DFT (PBE) run on calcium beryllium germanide CaBe2Ge2 in Cmme, no. 67, In substituting for Ge (In_Ge) (4-fold site), on 1 of 12 sublattice sites finished: ΔE_sub = 0.70 eV
DFT (LDA) run on Si5C in C2/m, no. 12, Mg substituting for Si (Mg_Si) (site 1 of 5), on 1 of 20 sublattice sites (remark: doubtful: it includes the strain energy of another functional's geometry) finished: ΔE_sub = 1.17 eV
PW91 run on iridium, substitutional Cu atom (Cu_Ir), on 1 of 27 sublattice sites (remark: doubtful: it includes the strain energy of another functional's geometry) finished: ΔE_sub = 0.74 eV
DFT (PBEsol) run on indium aluminum phosphide InAl2P3 in Cm, no. 8, Hf substituting for In (Hf_In) (site 2 of 2), on 1 of 6 sublattice sites (remark: doubtful) finished: ΔE_sub = 0.35 eV
DFT (PBE) run on Li3As in P6/mmm, Hg substituting for Li (2-fold site), 1 in 24 finished: ΔE_sub = 1.09 eV
DFT (r2SCAN) run on niobium molybdenum nitride NbMoN2 in P-6m2, no. 187, Ti substituting for Mo (Ti_Mo), on 1 of 9 sublattice sites finished: ΔE_sub = -4.42 eV
SevenNet-l3i5 (machine-learned potential) run on hafnium zirconium nitride HfZr3N4 in P-1, no. 2, C substituting for N (C_N) (site 5 of 5), on 1 of 16 sublattice sites finished: ΔE_sub = 1.33 eV
PBE+D3(BJ) run on NbWS2Se2 in P3m1, P substituting for S (next to 3 Nb), 1 in 8 finished: ΔE_sub = 1.96 eV
DFT (PBE) run on boron thiophosphate in I-4, no. 82, Ge substituting for B (Ge_B), on 1 of 5 sublattice sites finished: ΔE_sub = 1.68 eV
MACE-MPA-0 (machine-learned potential) run on Ti4Al2CN in P-3m1, Ga substituting for Al, 1 in 8 finished: ΔE_sub = -0.18 eV
DFT (PBEsol) run on In3Ga3PAs5 in R3, no. 146, Cd substituting for In (Cd_In) (site 3 of 3), on 1 of 12 sublattice sites finished: ΔE_sub = 0.71 eV
optB88-vdW run on beta-gallium selenide in P63/mmc, no. 194, Si substituting for Ga (Si_Ga), on 1 of 16 sublattice sites (remark: doubtful: it includes the strain energy of another functional's geometry) finished: ΔE_sub = 1.79 eV
DFT (PBE) run on mercury zinc telluride Hg2ZnTe3 in C2, no. 5, Li substituting for Hg (Li_Hg), on 1 of 8 sublattice sites finished: ΔE_sub = -0.77 eV
DFT (PBEsol) run on LiPt2Sn in P63/mmc, Zn substituting for Li, 1 in 8 (remark: doubtful: it includes the strain energy of another functional's geometry) finished: ΔE_sub = 0.39 eV
MACE-MPA-0 (machine-learned potential) run on Cd4ZnS3Se2 in Cm, P substituting for S (site 1 of 3), 1 in 9 finished: ΔE_sub = 1.33 eV
PET-OMat-S+D3(BJ) (machine-learned potential) run on carbon, substitutional B atom (B_C) in a sheet, on 1 of 32 sublattice sites finished: ΔE_sub = 0.95 eV
DFT (PBEsol) run on C14 HfAl2 in P63/mmc, Sc substituting for Hf, 1 in 12 (remark: doubtful: it includes the strain energy of another functional's geometry) finished: ΔE_sub = -0.02 eV
DFT (LDA) run on Ga3Al3AsSb5 in P1, no. 1, Se substituting for Sb (Se_Sb) (site 3 of 5), on 1 of 10 sublattice sites (remark: doubtful) finished: ΔE_sub = -0.46 eV
SevenNet-0 (machine-learned potential) run on GeSi3O8 in Cmmm, no. 65, F substituting for O (F_O) (site 3 of 3), on 1 of 32 sublattice sites finished: ΔE_sub = 0.43 eV
DFT (LDA) run on Ta-Nb-Al compound TaNbAl6 in C2/m, no. 12, Ga substituting for Al (Ga_Al) (next to 8 Al, 2 Nb and 2 Ta), on 1 of 18 sublattice sites (remark: doubtful: it includes the strain energy of another functional's geometry) finished: ΔE_sub = 0.01 eV
DFT (PBEsol) run on zirconium nitride chloride, Br substituting for Cl (Br_Cl) in a sheet, on 1 of 8 sublattice sites finished: ΔE_sub = 0.34 eV
PBE+D3(BJ) run on Mo2S3Se in P-1, Fe substituting for Mo (next to 4 S and 2 Se), 1 in 8 finished: ΔE_sub = 2.59 eV
PBE+D3(BJ) run on GeSiO4 in C2221, no. 20, P substituting for O (P_O) (site 1 of 2), on 1 of 16 sublattice sites (remark: doubtful: it includes the strain energy of another functional's geometry) finished: ΔE_sub = 5.25 eV
DFT (PBE) run on gallium telluride in P-3m1, no. 164, Cd substituting for Ga (Cd_Ga), on 1 of 18 sublattice sites finished: ΔE_sub = -0.01 eV
revTPSS run on SnGe2SeTe2 in P3m1, no. 156, Cl substituting for Te (Cl_Te) (3-fold site), on 1 of 8 sublattice sites (remark: doubtful: it includes the strain energy of another functional's geometry) finished: ΔE_sub = 0.25 eV
DFT (PBEsol) run on hafnium titanium zirconium oxide HfTiZr2O8 in I-42m, no. 121, Nb substituting for Hf (Nb_Hf), on 1 of 5 sublattice sites finished: ΔE_sub = 3.36 eV
DFT (PBE) run on tin arsenide Sn4As3 in R-3m, no. 166, In substituting for Sn (In_Sn) (3-fold site), on 1 of 16 sublattice sites finished: ΔE_sub = 0.04 eV
MACE-MPA-0 (machine-learned potential) run on Pd-Cd compound PdCd3 in Pm-3m, no. 221, Fe substituting for Pd (Fe_Pd), on 1 of 8 sublattice sites finished: ΔE_sub = 2.01 eV
DFT (r2SCAN) run on palladium cadmium selenide Pd5CdSe in P4/mmm, no. 123, Mg substituting for Cd (Mg_Cd), on 1 of 4 sublattice sites (remark: doubtful: it includes the strain energy of another functional's geometry) finished: ΔE_sub = -0.84 eV
DFT (LDA) run on lead tin sulfide Pb3Sn2S5 in C2/m, no. 12, Se substituting for S (Se_S) (site 1 of 3), on 1 of 15 sublattice sites (remark: doubtful: it includes the strain energy of another functional's geometry) finished: ΔE_sub = 0.25 eV
DFT (PBEsol) run on Ga-Al compound GaAl3 in Cmmm, no. 65, Hg substituting for Al (Hg_Al) (next to 8 Al and 4 Ga), on 1 of 24 sublattice sites finished: ΔE_sub = 0.39 eV
PET-MAD-S 1.6 (machine-learned potential) run on NbAs in P-6m2, Ta substituting for Nb, 1 in 18 finished: ΔE_sub = 0.33 eV